First-principles data

| crystal | space group | system | method | remark | result |
|---|---|---|---|---|---|
| gaseous Mo(SiH3)Br3 | - | - | PW6B95-D3(BJ)//ωB97X-D3(BJ) | the singlet is spin-contaminated, so the true gap may be twice this | singlet–triplet gap (ES − ET) 32.8 kJ/mol |
| gas-phase reaction Si(CH3)3(NHSi(CH3)3) + Si(OH)(CH3)(OSiH3)2 → Si(CH3)(OSiH3)2(OSi(CH3)3) + Si(CH3)3(NH2) | - | second reactant: a molecular model of a silanol beside a methyl; surface modeled: a low-k organosilicate | PW6B95-D3(BJ)//ωB97X-D3(BJ) | not checked against measurements | enthalpy of reaction at 298 K -64.1 kJ/mol |
| bare Ru(0001) | - | reaction HfCp(NMe2)3 → Hf(C5H5)(NMe2)2* + NMe2* (HfCp(NMe2)3 = (cyclopentadienyl)tris(dimethylamido)hafnium) at a full inhibitor layer of pivalic acid (bound by tBuCOOH → C5H9O2* + ½ H2; 3.8 per nm²), less one molecule per cell,, 1.57 nm² cell | r²SCAN+rVV10 | the inhibitors move aside, over an unknown barrier | reacting Hf-N distance at the transition state 3.19 Å; reacting N-Ru distance at the transition state 2.22 Å |
| Y3Os | Pnma | DFT-r2SCAN optimised structure, c0 < a0 < b0 | PBEsol + Boltzmann transport with a constant mean free path | the same calculation in r2SCAN missed its lab check | ordinary Hall coefficient for B ∥ a and ωcτ ≪ 1 at 295 K (RH < 0 for electrons) -2.11 ×10⁻¹⁰ m³/C; ordinary Hall coefficient for B ∥ b and ωcτ ≪ 1 at 295 K (RH < 0 for electrons) -10.9 ×10⁻¹⁰ m³/C; low-field ordinary RH (295 K, H ∥ c) -3.01 ×10⁻¹⁰ m³/C; ordinary RH at 295 K (low-field limit, directional average, negative if electron-like) -5.36 ×10⁻¹⁰ m³/C |